DFT results

With rev-vdW-DF2, we obtain for the band of the rock of CH3 bonded to Si (mixed with the antisymmetric Si-C stretch of CH3 bonded to Si; the 2nd highest in wavenumber of 3 such; 2 modes per cell) at the reacting site after the step Si-H* + SiMe3(NMe2) → Si-SiMe3* + HNMe2 on (0001) face of 4H-SiC with each surface silicon capped by a single hydrogen atom (1.0 nm² cell) (remark: the product may have lower forms) an intensity-weighted band center in the harmonic approximation of 746 cm⁻¹.
Calculations on aqueous-phase rupture of the Ge–O linkage in Ge(OH)F2-OSiH3, a cluster mimicking the oxide on SiGe, by the HF2⁻ anion (3 further explicit waters, etchant at 1 mol/L, associative path) with r²SCAN-D4/SMD//B3LYP-D4 (remark: this method missed its lab check) yield a complexation free energy at 25 °C (reactant complex minus separated reactants) of 11.0 kJ mol⁻¹, a Gibbs free energy of the first intermediate (adduct) relative to the separated reactants at 25 °C of -43.2 kJ mol⁻¹, a G_rel of the second TS (H transfer and Ge–F bond formation, 25 °C, zero at the isolated reactants) of -25.6 kJ mol⁻¹, a second-intermediate free energy referenced to the free reactants (adduct, 25 °C) of -56.2 kJ mol⁻¹, a relative Gibbs energy of intermediate 3 (adduct, 25 °C, separated reactants = 0) of -61.5 kJ mol⁻¹ and a G(TS4) − G(separated reactants) for Ge-O cleavage at 25 °C of -28.2 kJ mol⁻¹.
Calculations on an ordered monolayer of the thiol C11H24OS (R-SH → RS* + ½ H2, R = 11-hydroxyundecyl) on bare Ni(111) (5.5 molecules per nm², 2 per cell) with r²SCAN+rVV10 on rev-vdW-DF2 geometries (remark: not checked against measurements) yield a ΔE_rxn per molecule (vs uncoated surface + gas, negative if favourable) of -2.78 eV and a bare-substrate work function of 5.02 eV.
With LC-ωPBE-D3(BJ)/SMD//B3LYP-D4, we obtain for the aqueous cleavage of the Si-N bond of Si(OSiH3)(NH2)2-NHSiH3 (a cluster model of silicon oxynitride) by HF with H3PO4 (3 further explicit waters, etchant at 1 mol/L, its parts already together, associative path) (remark: this method missed its lab check; the change with temperature is unreliable; probably overstates the barrier, as another protonated group would leave first; another of the molecules may react from a side branch more easily; ωB97M-V's Si-N barriers are far below those from measured etch rates) a decadic logarithm of the Eyring–Polanyi rate per bond in s⁻¹ at 80 °C with the pre-formed etchant complex at 1 mol dm⁻³ of 0.0 and a decadic logarithm of the Eyring–Polanyi rate per bond in s⁻¹ at 160 °C with the pre-formed etchant complex at 1 mol dm⁻³ of 2.5.
Calculations on the reaction TiI4* → TiI3* + I* on Al-terminated γ-TiAl(110) precovered with 8.8 CH3 per nm² (1.37 nm² cell) with harmonic transition-state theory on r²SCAN+rVV10//rev-vdW-DF2 (remark: the same calculation in rev-vdW-DF2 missed its lab check on clean surfaces' barriers; the layer has a lower arrangement that the search missed; the surface itself rearranges; the energy of spin polarization is rev-vdW-DF2's; counts from the reactant's rearranged layer; the search may have missed a lower arrangement of the layer; may include a further rebuilding of the surface; the layer is metastable; any barrier to entering the layer is left out; the slab's lower magnetic state isn't used; may be too fast, as any rise to the separated fragments isn't counted; DFT didn't follow the whole path) yield a log10 of the unblocked reaction probability per gas-surface encounter at 300 °C (no blocking by the layer) of -2.9.
With HSE06 on r²SCAN geometries, we obtain for interstitial Pt in amorphous HfO2 (charge +3, Fermi level at mid-gap, mean over cells' lowest sites) (remark: not checked against measurements; a learned potential made the glass) an E_sol (ref. free Pt atom) of -0.73 eV.
Calculations on the first intermediate in the cleavage of the Si–Ge bond of the SiGe cluster model Si(GeH3)(OH)2-GeH3 by HF2⁻ in water (6 further explicit waters, etchant at 1 mol/L, associative path; at this point: adduct) with ωB97M-V/SMD//B3LYP-D4 yield a bond order (Wiberg) of the Si–Ge linkage to the departing fragment of 0.85, an intrinsic atomic orbital partial charge on the central silicon atom of 1.29 e, an IAO-derived partial atomic charge on the Ge being displaced of 0.12 e and a Wiberg bond index (WBI) for the new Si-F bond of 0.40.
With r2SCAN, we obtain for Si on La's site in hexagonal La2O3 (P-3m1) (net spin 0 μB at charge +1 and 1 μB at charge 0) (remark: one charge is never the lowest (negative U); depends on the cell's size; such energies were too low in their lab check) a vertical photoionization energy for electron emission from charge state 0 of 1.22 eV.
Calculations on C on N's site near the interface of Al2O3 on GaN(0001) (4.1 Å into the GaN from interface 1, the Ga face, (0001), of GaN against Al2O3) with HISS (remark: one site in one model; the same calculation in HSE06 missed its lab check) yield an E(+1/0) − EV, with EV of GaN of 0.34 eV and an E(0/-1) − EV, with EV of GaN of 1.08 eV.
With rev-vdW-DF2, we obtain for the Re_n cluster (n = 2) on silylated α-cristobalite SiO2(101) (OSiMe3 coverage 2.4 nm⁻², OH coverage 2.4 nm⁻²) (unreacted with the surface) (remark: the same calculation in r2SCAN+rVV10 missed its lab check; may include a change of the surface itself; an atom lies within the surface; rests on an intact structure that is metastable against reacting with the surface) an energy difference between heaped or upright and flat-lying structures (former minus latter) of -0.52 eV.
With HISS, we obtain for a carbon–hafnium defect pair (C_Si–Hf_Si) in β-trisilicon tetranitride (net spin 1 μB at charge -1 and 0 μB at charge -2) (remark: it has rearranged away from the named sites; the carrier changes its orbital on the way; one vibration describes it poorly; such barriers missed their lab check, and real ones can be far lower) a classical thermal barrier for electron capture from the 1D configuration-coordinate model, starting charge state -1 of 0.06 eV, a Marcus barrier height for electron trapping at the defect with charge -1 of 0.03 eV and a Marcus activation energy for hole capture by the defect in charge state -2 of 0.36 eV.
Calculations on an O vacancy near the interface of monoclinic HfO2(001) on amorphous SiO2 (5.9 Å into the monoclinic HfO2 from interface 2, total charge +1, reaction: H in the O vacancy → the vacancy + H on a nearby anion) with r2SCAN (remark: one path at one site in one model; not checked against measurements) yield a forward activation energy of 3.35 eV.
Calculations on a scandium–silicon defect pair (Sc_Al–Si_Al) in wurtzite aluminium nitride (P6_3mc) (charge -1) with r2SCAN (remark: such values missed their lab check) yield a N 1s initial-state CLS (binding-energy scale, perfect-crystal reference) of one atom at a distance of 3.4 Å from the defect centre of -0.15 eV and a N 1s initial-state CLS (binding-energy scale, perfect-crystal reference) of one atom at a distance of 3.5 Å from the defect centre of -0.91 eV.
Calculations on niobium on the gallium site (Nb_Ga) in wurtzite gallium(III) nitride (P6_3mc) (charge +1, spin 1/2, about C1 symmetry, nucleus: Nb with 4 N at 1.98 to 2.05 Å, part of the defect and with the most spin) with HSE06 (remark: transition-metal guests' couplings missed their lab check; the orbital term is left out, and may be large) yield an anisotropic hyperfine constant b of ⁹³Nb (A∥ = a + 2b) of -91.8 MHz.
Calculations on Al on Ge's site next to F on O's site in alpha-quartz GeO2 (P3121) (charge -1, spin 1/2, about C1 symmetry, nucleus: O with 1 Ge at 1.71 Å and 1 Al at 1.74 Å, 3.23 Å from the atom with the most spin) with HSE06 (remark: this charge is never the stable one) yield an isotropic ¹⁷O hyperfine constant A_iso of -23.5 MHz, an A_dip(¹⁷O) (A∥ = A_iso + 2A_dip) of -1.10 MHz, an eQV_zz/h at the ¹⁷O nucleus of -6.80 MHz, an asymmetry parameter η of 0.29, a net unpaired spin inside the atomic Voronoi polyhedron of 0.020 electrons and a PAW-sphere s spin population of the atom of 0.003 electrons.
Calculations on the reaction Al(Me-amd)(CH3)2* → Al(Me-amd)(CH3)* + CH3* on Al/Cu-terminated θ-CuAl2(101) (Me-amd: N,N'-dimethylacetamidinate) with optB88-vdW//rev-vdW-DF2 (remark: this method puts whole depositions too far uphill) yield a ΔEr (each adsorbed species calculated separately) of -0.11 eV.
With HSE06, we obtain for a fluorine–nitrogen defect pair (F_O–N_O) in cubic yttrium(III) oxide (charge +1, spin 1/2, about C1 symmetry, nucleus: N with 4 Y at 2.31 to 2.48 Å, part of the defect and with the most spin) an isotropic part of the nitrogen-14 hyperfine tensor of 13.2 MHz, a dipolar hyperfine coupling T of ¹⁴N (A∥ = A_iso + 2T) of 35.9 MHz, a ¹⁴N quadrupole coupling constant e²qQ/h of 6.49 MHz, an asymmetry parameter η of 0.11, a net unpaired spin inside the atomic Voronoi polyhedron of 0.864 electrons and a PAW-sphere s spin population of the atom of 0.015 electrons.
With ωB97M-V/SMD//B3LYP-D4, we obtain for silicon–carbon bond rupture by OH⁻ together with N(CH3)4⁺ in water for the Si(OH)2F–CH3 cluster representing a low-k organosilicate (3 further explicit waters, etchant at 1 mol/L, its parts already together, associative path) (remark: this method missed its lab check) a complexation free energy at 25 °C (reactant complex minus separated reactants) of -23.6 kJ mol⁻¹, a ΔG‡(TS1) vs. separated reactants (Si–O formation, 25 °C) of 31.3 kJ mol⁻¹, a free energy ΔG of the reaction intermediate referenced to infinitely separated reactants (adduct, 25 °C) of -0.4 kJ mol⁻¹, a ΔG of TS2 vs. separated reactants (Si–C cleavage + H transfer, 25 °C) of 106.3 kJ mol⁻¹ and a Gibbs free energy of the product complex relative to the separated reactants at 25 °C of -110.4 kJ mol⁻¹.
Calculations on a Zn atom (bonded to 4 O; 3.55 Å from the defect) (the higher in coupling of 2 such) at interstitial H (charge -1; as H on metal; nearest metals Zn at 1.6 Å, In at 1.9 Å, Zn at 2.7 Å, Zn at 3.0 Å and Zn at 3.1 Å) in amorphous oxide of In and Zn in the atomic ratio 1:3 with r2SCAN (remark: such values missed their lab check; a learned potential made the glass; usually not the lowest form at this charge) yield a zinc-67 quadrupolar coupling C_Q of 27.1 MHz and an electric field gradient asymmetry parameter of 0.65.
With transition-state theory on HSE06-D3(BJ)//r²SCAN+rVV10, we obtain for the etch step *InCl2 + Cl2(g) → *InCl2-Cl + Cl (on 1 As and 1 In), where Cl is shared with In (Cl2 splitting its Cl-Cl bond; once the site has reacted with 2 Cl2) on bare In0.5Ga0.5As(110) (1.46 nm² cell) (remark: not checked against measurements; a barrierless path may exist; a lower path may exist; a surface atom is also pulled from its site; the alloy is an ordered stand-in; the saddle may be that of another motion) a log10 of the pseudo-first-order rate constant in s⁻¹ per free site, from the gas at 1 Torr and 600 °C of 4.1, a common logarithm of the elementary-step rate constant in s⁻¹ at 25 °C, referenced to an intermediate of 4.8, a common logarithm of the elementary-step rate constant in s⁻¹ at 250 °C, referenced to an intermediate of 7.9 and a common logarithm of the elementary-step rate constant in s⁻¹ at 600 °C, referenced to an intermediate of 9.6.
With RPBE on r²SCAN geometries, we obtain for silver on the aluminum site (Ag_Al) in AlMo3 (Pm-3n) (rich limits set by the pure elements or spontaneous vacancies, ignoring other compounds) (remark: not checked against measurements) an Ag impurity formation energy in the Mo-rich limit, referenced to bulk Ag of 1.56 eV and an Ag impurity formation energy in the Al-rich limit, referenced to bulk Ag of 2.48 eV.
With r2SCAN, we obtain for a carbon–copper defect pair (C_O–Cu_i) in corundum (aluminium oxide) (in its lowest form at each charge) (remark: the spin is unsure; not checked against measurements) a (1+/0) charge transition level above the VBM of 2.91 eV, a pressure coefficient of the (+1/0) transition level relative to the valence band maximum of 5 meV/GPa and a d[EC − ε(+1/0)]/dP of 45 meV/GPa.
With r²SCAN on HSE06 geometries, we obtain for a calcium–nitrogen defect pair (Ca_Hf–N_O) in monoclinic hafnium dioxide (P2_1/c) (charge +1, spin 1, on the O site with 3 Hf at a mean 2.08 Å, about C1 symmetry, nucleus: Hf with 7 O at 2.03 to 2.36 Å, 3.13 Å from the atom with the most spin) a net unpaired spin inside the atomic Voronoi polyhedron of 0.015 electrons.
Calculations on the etch step (*Ge)2(*GeH)Ge(SH) + HBr(g) → (*Ge)2GeBr(SH) + *GeH2 (HBr breaking the Ge-Ge dimer bond) on SH,H-co-terminated Ge(100)-(2×1), one SH and one H per dimer, with same-side placement of every SH in the row (at a site where one Ge atom starts bonded to S at 2.26, Ge at 2.45, Ge at 2.46, Ge at 2.50 Å, 1.28 nm² cell) with ωB97M-V//r²SCAN+rVV10 (remark: not checked against measurements) yield an E_ads before reaction (negative = bound) of -0.25 eV, an energy of reaction, separated reactants to product of -0.08 eV and a best-site reaction energy, ΔEr, with the separated reactants as the zero of energy of -0.65 eV.
With RPBE on rescaled r²SCAN geometries, we obtain for a free-standing 0.73 nm thick (100) film of PtAl (P213) (6 atomic layers, both faces Al/Pt-terminated and cut 0.92 Å above the next Al/Pt layer, with 4.2 O atoms/nm² adsorbed in an ordered layer on the top face, 300 K, current along the more conductive in-plane <100> axis) (remark: not checked against measurements) a ballistic Landauer conductance per unit width at μ − EF = -0.2 eV of 3.11 G₀/nm, a ballistic Landauer conductance per unit width at μ − EF = -0.1 eV of 3.15 G₀/nm, a ballistic Landauer conductance per unit width at μ − EF = +0.1 eV of 2.57 G₀/nm and a ballistic Landauer conductance per unit width at μ − EF = +0.2 eV of 1.78 G₀/nm.
With ωB97X-D3(BJ), we obtain for the gas-phase protolysis TiCpCl3 + HCl → TiCl4 + CpH a change in entropy from reactants to products at 298 K and 1 bar of 11.2 J/(mol K) and a reaction zero-point energy change ΔE_ZPE of 5.5 kJ mol⁻¹.
With RPBE//rev-vdW-DF2, we obtain for CH3CHI adsorbed on Mo(110) precovered with 10.7 F per nm² (1.12 nm² cell) (remark: the same calculation in rev-vdW-DF2 missed its lab check on clean surfaces; the layer rearranges into a higher form than its reference, and a lower one may exist; an adsorbed state may be short-lived; the layer has a lower arrangement that the search missed) a ΔEf (vs. CH4(g), HI(g), H2(g)) of 2.44 eV.
With rev-vdW-DF2, we obtain for Al/Rh-terminated RhAl(110) with one Al atom 4.3 Å below the surface replaced by Pd a vertical position of Pd above the clean surface's outermost atoms of -4.30 angstrom, a Pd off-centering distance of 0.01 angstrom, a shortest Pd–Rh distance of 2.64 angstrom, a shortest Pd–Al distance of 2.93 angstrom, a Bader charge on Pd of -0.36 e and a maximum host-atom displacement of 0.11 angstrom.
With LAK ΔSCF on r²SCAN geometries, we obtain for an O atom (neighbours Ga at 1.86 Å (which has 4 O), Ga at 2.03 Å (4 O), Zn at 2.03 Å (5 O), Zn at 2.07 Å (5 O); 3.77 Å from the defect) at an O vacancy with one H 3.6 Å away (charge -1; as H on metal; the missing O was bonded to 2 Ga and 1 Zn; the metals nearest to the vacant site are Ga at 1.5 Å, Ga at 1.6 Å, Zn at 2.1 Å, Ga at 3.2 Å and Ga at 3.2 Å) in amorphous oxide of Ga and Zn in the atomic ratio 2:1 (remark: not checked against measurements; a learned potential made the glass; metals trap two of the electrons; includes a lasting rearrangement of the glass; without the cell's charged background, about 0.2 eV higher per unit of positive charge) a XPS chemical shift ΔEb of the O 1s level relative to its mean in the defect-free film of -0.39 eV.
Calculations on a fluorine–zinc defect pair (F_O–Zn_Ga) in β-gallia (C2/m) (charge +1, spin 1/2, on the Ga site with 4 O at a mean 1.84 Å and the O site with 3 Ga at a mean 1.91 Å, about C1 symmetry, nucleus: Ga with 6 O at 1.92 to 2.07 Å, 2.03 Å from the atom with the most spin) with r²SCAN on HSE06 geometries yield a net unpaired spin inside the atomic Voronoi polyhedron of -0.005 electrons.
Calculations on a single Ta adatom on free-standing monolayer h-BN with one B monovacancy under 4% biaxial tensile strain with RPBE on r²SCAN+rVV10 geometries (remark: not checked against measurements; assumes that the spin changes freely; leaving the opening costs more) yield a through-sheet diffusion barrier from where the atom lands of 0.47 eV.
Calculations on a single H dopant replacing a host atom 4.6 Å under the W(100) surface (H sits at the side of the vacancy, whose formation is included) with r²SCAN+rVV10 on rescaled rev-vdW-DF2 geometries (remark: the same calculation in rev-vdW-DF2 missed its lab check on pure metals) yield an E_subst(H_W) relative to ½ H2(g) and W(s) of 3.63 eV.